DFT results

With LDA (VWN), we obtain for Co2TaSi3 (No. 115) a calculated energy band gap of 0.0 eV. Calculations on ZnInAsSe (No. 160) (biaxially strained by +1% in the (0001) plane, cell otherwise fixed) with HSE06 yield a calculated energy band gap of 0.9 eV. With HSE06, we obtain for BaMg2Sb2 (No. 70) a calculated energy band gap of 1.0 eV. In the lab, unstrained BN (hexagonal, P63/mmc) shows a band gap of 5.9 eV. With r²SCAN, we obtain for w-BN (ε_biax = +1% in the (11-20) plane) a calculated energy band gap of 5.7 eV. Calculations on C2NbMo3 (No. 164) with r²SCAN yield a calculated energy band gap of 0.0 eV. With WC, we obtain for Al3PSb2 (Imm2) (+1.5% biaxial strain in the (001) plane) a calculated energy band gap of 0.8 eV. Calculations on NaAlPH (No. 186) (2.5 GPa) with r2SCAN0 yield a calculated energy band gap of 4.0 eV. Calculations on ordered Na0.5Li0.5CuS (No. 44) with HSE12s yield a calculated energy band gap of 1.9 eV. With PBEsol, we obtain for HgMg3Te4 (Amm2) (-2% uniaxial strain along [001]) a calculated energy band gap of 0.9 eV. Calculations on Li2AlGaI8 (C2) with DD-PBE0 yield a calculated energy band gap of 4.9 eV. Calculations on ordered Sr0.75Ca0.25Br2 (No. 139) (uniaxially strained by +3% along [001], zero transverse strain) with B1WC yield a calculated energy band gap of 5.0 eV. In the lab, CdSiP2 (I-42d) shows a band gap of 2.2 eV. With LDA, we obtain for CdSiP2 (I-42d) a calculated energy band gap of 1.2 eV. With HSE06, we obtain for BSiSbN4 (No. 146) (cell parameters taken from BSiPN4) (remark: doubtful: two programs disagree under PBEsol) a calculated energy band gap of 5.1 eV. With HSE06, we obtain for ordered Mg0.2Cd0.2Zn0.6Se (No. 160) (cell parameters taken from MgCdZn3S5) a calculated energy band gap of 2.5 eV. Calculations on Al2ZnGeO6 (R3) (on the lattice of Sc2ZnGeO6) with HISS+SOC yield a calculated energy band gap of 5.6 eV. With WC, we obtain for V6InSb (No. 200) a calculated energy band gap of 0.0 eV. With HSE06, we obtain for TiCuZnCd (No. 47) a calculated energy band gap of 0.0 eV. Calculations on HgSbP (P3m1) with LDA (VWN) yield a calculated energy band gap of 0.0 eV. Experiment gives unstrained Cu2CdSnS4 (I-42m) a band gap of 1.37 eV. Calculations on stannite Cu2CdSnS4 (No. 121) (uniaxial strain ∥ [100]: +2.4%) with PBEsol yield a calculated energy band gap of 0.0 eV. With LC-ωPBE, we obtain for HfZr2GeO8 (No. 35) a calculated energy band gap of 9.7 eV. Calculations on CsRhS2 (No. 166) with BLYP yield a calculated energy band gap of 1.0 eV. Calculations on KRb3Pd2H4 (Amm2) (-0.8% uniaxial strain along [010]) with optB86b-vdW yield a calculated energy band gap of 1.0 eV. Calculations on Cd3PbS3Te (No. 156) with r²SCAN yield a calculated energy band gap of 0.8 eV. With HSE06, we obtain for BaRh2Ga (R-3m) a calculated energy band gap of 0.0 eV. Calculations on RbGaH (No. 166) with r2SCAN+rVV10 yield a calculated energy band gap of 0.0 eV. Calculations on Ga3AlP2As2 (Fmm2) (+5.4% shear strain between [010] and [001]) with PBEsol yield a calculated energy band gap of 0.8 eV. Calculations on In2SnS (No. 122) with N12 yield a calculated energy band gap of 0.0 eV. With HISS, we obtain for Mg2AgAlSe4 (No. 121) (ε_biax = +1.6% in the (001) plane) a calculated energy band gap of 3.3 eV. With r²SCAN, we obtain for cubic perovskite BaFeO3 (1.5 GPa) a calculated energy band gap of 0.0 eV. With HSE06, we obtain for ZnInAlS4 (No. 82) a calculated energy band gap of 3.3 eV. With HSE06, we obtain for CaPtAu2 (No. 123) a calculated energy band gap of 0.0 eV. With vdW-DF-cx, we obtain for Ba2AuO3 (No. 71) a calculated energy band gap of 0.0 eV.